{"compound": "wurtzite GaN", "space_group": "P63mc", "system": "Mn on Ga's site next to S on N's site, charge 0, spin 5/2, about Cs symmetry, nucleus: Mn with 3 N at 2.02 to 2.03 Å and 1 S at 2.33 Å, part of the defect and with the most spin", "method": "DD-PBE0 on HSE06 geometries", "Voronoi atomic spin population ρ [electrons]": 4.463}
{"compound": "bare θ-TaN(0001), ending in Ta", "system": "ordered monolayer of the carboxylic acid C9H18O2 (R-COOH → RCOO* + ½ H2, R = octyl), 2-molecule cell, 5.38 molecules/nm²", "method": "optB88-vdW on rev-vdW-DF2 geometries", "remark": "not checked against measurements; the uncoated surface has a lower, rebuilt form; a carboxylate has bent over, and binds through its carbon too", "energy change per molecule on reaction of the gas with the uncoated surface (negative if energy is released) [eV]": -3.73}
{"compound": "polar Pca2₁ orthorhombic ZrO2", "system": "-1% biaxial strain relative to the polar phase's (101) plane, lowest-energy orientation for this phase", "method": "r²SCAN+rVV10", "Zr effective coordination number": 6.8, "average bond distance of Zr to its bonded neighbors [Å]": 2.140, "O effective coordination number": 3.4, "average bond distance of O to its bonded neighbors [Å]": 2.138}
{"compound": "θ-Al2O3", "space_group": "C2/m", "system": "Mg on Al's site, charge 0, spin 1/2, on the Al site with 6 O at a mean 1.93 Å, about C1 symmetry, nucleus: O with 3 Al at 1.76 to 1.90 Å, 2.94 Å from the atom with the most spin", "method": "HSE", "remark": "HSE06, which gave the structure, may spread the hole too far", "PAW-sphere p spin population of the atom [electrons]": 0.033}
{"compound": "amorphous SiO2 with 1.4 free OH per nm²", "system": "etch step (*O)3Si(OH) + H2O(g) + H2O(g) → (*O)2Si(OH)2 + *OH + H2O(g) (H2O breaking the Si-O back bond, with a second H2O as the proton's relay), at the Si that starts bonded to O at 1.62, O at 1.64, O at 1.64 and O at 1.66 Å, whose 1.66 Å bond breaks, 1.45 nm² cell", "method": "transition-state theory on RPBE//r²SCAN+rVV10", "remark": "r2SCAN+rVV10 missed its lab check on barriers; a higher saddle may lie on the way; one patch of a glass that a learned potential made; one site of one small amorphous model; the barrier may be largely the molecule's release from another site; the surface is metastable, as it has a lower form", "base-10 logarithm of the first-order rate constant in s⁻¹ for reaction of the adsorbed reactant at 25 °C": -16.4, "base-10 logarithm of the first-order rate constant in s⁻¹ for reaction of the adsorbed reactant at 250 °C": -3.7, "base-10 logarithm of the first-order rate constant in s⁻¹ for reaction of the adsorbed reactant at 600 °C": 3.1}
{"compound": "mono-Br-terminated Ge(111), one Br per top-layer Ge", "system": "etch step (*Ge)3GeBr + HF(g) → (*Ge)3GeF + HBr(g) (HF replacing Br), 1.25 nm² supercell", "method": "RPBE//r²SCAN+rVV10", "remark": "not checked against measurements", "ΔE_ads before reaction (negative if bound) [eV]": -0.02, "overall reaction energy, separated reactants to separated products [eV]": 0.18, "energy of the adsorbed products relative to the separated reactants, before desorption [eV]": 0.15, "E_des(product) [eV]": 0.02}
{"compound": "orthorhombic Sb2Se3", "space_group": "#62", "system": "substitutional strontium on the antimony site, at the 4c position, 6 × Se at ⟨d⟩ = 2.95 Å", "method": "DD-RSH-CAM", "remark": "this method missed its lab check", "E(+/-) - E_VBM [eV]": 0.33, "E_CBM - E(+/-) [eV]": 1.04}
{"compound": "interstitial H near the interface of amorphous ZrO2 on amorphous Al2O3", "system": "1.6 Å into the amorphous ZrO2 from interface 2, bonded to 1 O at charge +1, bonded to 2 Zr at charge -1", "method": "HSE", "remark": "one site in one model; the H stays a proton, with its electrons on the stack's own atoms; its depth differs with its charge; this method missed its lab check", "Hubbard U of the defect level, U_eff, with q = 0 as the middle charge state [eV]": -2.58}
{"compound": "non-crystalline In-Zn oxide of metal composition In:Zn = 2:1", "system": "In atom (neighbours O at 2.06, 2.09, 2.09, 2.09 and 2.28 Å; nearest metal In at 3.25 Å; 2.26 Å from the defect) at an O vacancy (charge +2; the missing O was bonded to 3 In and 1 Zn; nearest metals In at 2.3 Å, In at 2.3 Å, In at 2.6 Å, Zn at 2.7 Å and In at 3.3 Å)", "method": "r²SCAN", "remark": "not checked against measurements; a learned potential made the glass; includes a lasting rearrangement of the glass; without the cell's charged background, about 0.2 eV higher per unit of positive charge; with the core hole its sign may differ", "In 1s binding energy shift without final-state effects, relative to the In average in the defect-free film [eV]": 0.07, "defect-induced initial-state shift in the In 1s binding energy of the same atom [eV]": 0.63}
{"compound": "gaseous Si(NH2)(OMe)3", "system": "name: aminotrimethoxysilane", "method": "G0W0@ωB97X-D3(BJ)//ωB97X-D3(BJ)", "IE of occupied level 7, numbered from the top with degenerate levels merged [eV]": 14.6, "IE of occupied level 8, numbered from the top with degenerate levels merged [eV]": 15.1, "IE of occupied level 9, numbered from the top with degenerate levels merged [eV]": 15.1, "IE of occupied level 10, numbered from the top with degenerate levels merged [eV]": 15.5, "IE of occupied level 11, numbered from the top with degenerate levels merged [eV]": 15.7, "IE of occupied level 12, numbered from the top with degenerate levels merged [eV]": 16.2}
{"compound": "non-crystalline Ga-Zn oxide of metal composition Ga:Zn = 1:2", "system": "O atom (neighbours Ga at 1.81 Å (which has 3 O), Ga at 1.85 Å (4 O), Zn at 1.92 Å (3 O); 2.54 Å from the defect) at an O vacancy (charge 0; the missing O was bonded to 3 Ga and 1 Zn; nearest metals Ga at 1.6 Å, Ga at 1.7 Å, Ga at 2.1 Å, Zn at 2.4 Å and Ga at 3.1 Å)", "method": "r²SCAN ΔSCF", "remark": "not checked against measurements; a learned potential made the glass", "O 1s core-level binding energy shift relative to the O average in the defect-free film [eV]": 0.89}
{"compound": "gaseous AlC3Cl2H9OSi in the saturated vapor over solid Al2(OSiMe3)2Cl4", "system": "molecular solid crystallizing in P21/c, primitive cell containing 2 formula units", "method": "r²SCAN+rVV10//rev-vdW-DF2", "remark": "the same calculation in rev-vdW-DF2 missed its lab check on differences between like compounds; melting and decomposition are ignored", "mole fraction at the temperature giving a vapor pressure of 1 Torr": 1.4e-14}
{"compound": "Si2Cl6 on Si-terminated NbSi2(10-12) with 7.8 Cl atoms per nm² preadsorbed", "system": "supercell area of 1.53 nm²", "method": "rev-vdW-DF2", "remark": "the surface itself rearranges; the layer rearranges into a lower form than its reference", "d(Cl–Si) in the adsorbate [Å]": 2.05, "Si–Si bond length in the adsorbate [Å]": 2.35}
{"compound": "H interstitial in amorphous In-Ga-Zn-O (In:Ga:Zn = 2:1:1)", "system": "realization no. 1 of the 171-atom cell", "method": "HSE06 + transition-state theory with r²SCAN prefactors", "remark": "a learned potential made the glass; the activation energy is too high, to judge by measurements", "log10 of the Arrhenius prefactor of the diffusivity in cm²/s for charge +1 between 100 and 400 °C": -1.3}
{"compound": "non-crystalline In-Ga oxide of metal composition In:Ga = 2:1", "system": "Ga atom (bonded to 5 O; 3.02 Å from the defect) at an O vacancy holding two H (charge 0; as two H on metals; the missing O was bonded to 1 In and 2 Ga; nearest metals Ga at 1.9 Å, Ga at 2.0 Å, In at 2.5 Å, In at 3.1 Å and In at 3.3 Å)", "method": "r²SCAN", "remark": "such values missed their lab check; a learned potential made the glass; the sign means little, as η is near 1", "⁷¹Ga quadrupolar coupling constant C_Q [MHz]": 14.5, "EFG tensor asymmetry": 0.94}
{"compound": "β-Si3N4(0001) with 6.0 NH2 and 6.0 NH per nm²", "system": "band of the C-H stretch of CH3 bonded to N (one mode per cell) at the reacting site before the step N-Hf(NH2)(NEtMe)2* + NH3 → N-Hf(NH2)2(NEtMe)* + HNEtMe (earlier: Hf(NEtMe)4 binds at N-H and loses NEtMe as HNEtMe, then NH3 replaces the grafted group's NEtMe with NH2, releasing HNEtMe), 1.5 nm² cell", "method": "rev-vdW-DF2", "remark": "not checked against measurements", "IR intensity per cell with the field normal to the surface [km/mol]": 1.9}